Simulation summary

Q: What does LDA (VWN) give for Pd3Ag2 (P4/mmm) (ε_biax = +2% in the (001) plane) (remark: doubtful)?
A: The density of states within about 0.2 eV of the Fermi level is 0.898 states/eV per atom.

Q: What does PBEsol+SOC give for Fe3Ni (Pm-3n)?
A: The density of states within about 0.2 eV of the Fermi level is 1.179 states/eV per atom, the largest spin moment on one atom is 2.487 μB and the largest orbital moment on one atom, in size is 0.057 μB.

Task: estimate the DFT (PBEsol) result for IrNi2Ge4 (R-3m).
Answer: density of states within about 0.2 eV of the Fermi level 0.340 states/eV per atom

Q: What does DFT (PBEsol) give for TaZr2C (Cmmm) (in the TaTi2C lattice)?
A: The density of states within about 0.2 eV of the Fermi level is 0.545 states/eV per atom, the mean Fermi velocity is 4.456 10⁵ m/s, the shear modulus (Hill average) is 92.13 GPa, the Young's modulus (Hill average) is 249.5 GPa, the Poisson's ratio (Hill average) is 0.354 and the longitudinal speed of sound in a polycrystal is 6.061 km/s.

Q: What does WC give for YSc2As3 (I4/mmm)?
A: The density of states within about 0.2 eV of the Fermi level is 0.127 states/eV per atom.

Task: estimate the WC result for RhPtCuAl3 (Pmm2).
Answer: density of states within about 0.2 eV of the Fermi level 0.519 states/eV per atom

Q: What does r2SCAN meta-GGA give for Ba2NiP2 (I4/mmm)?
A: The density of states within about 0.2 eV of the Fermi level is 0.245 states/eV per atom, the spin polarisation near the Fermi level is -67.18 % and the largest spin moment on one atom is 1.008 μB.

Q: What does DFT (PBEsol) give for Sc3Hf2N4 (R-3m) (+0.5% uniaxial strain along [0001])?
A: The density of states within about 0.2 eV of the Fermi level is 0.320 states/eV per atom, the energy relative to the unstrained cell is 0.306 meV/atom and the uniaxial stress, positive in tension is 1.441 GPa.

Task: estimate the HLE17 result for TiNb4C4 (I4/m) (+2% uniaxial strain along [110], other dimensions held).
Answer: density of states within about 0.2 eV of the Fermi level 0.482 states/eV per atom

Task: estimate the DFT (PBEsol) result for Sb2RuFeO6 (Cm) (-4.5% uniaxial strain along [100]).
Answer: density of states within about 0.2 eV of the Fermi level 0.641 states/eV per atom, spin polarisation near the Fermi level -38.64 %, largest spin moment on one atom 3.661 μB, energy relative to the unstrained cell 8.515 meV/atom and uniaxial stress, positive in tension -4.584 GPa

Q: What does r2SCAN meta-GGA give for Nb3Fe (P4/mmm)?
A: The density of states within about 0.2 eV of the Fermi level is 0.973 states/eV per atom, the mean Fermi velocity is 4.394 10⁵ m/s, the spin polarisation near the Fermi level is -5.52 % and the largest spin moment on one atom is 2.288 μB.

Task: estimate the r²SCAN+SOC result for V2IrRh (Cmmm) (under +5.4% shear between [100] and [001]).
Answer: density of states within about 0.2 eV of the Fermi level 0.584 states/eV per atom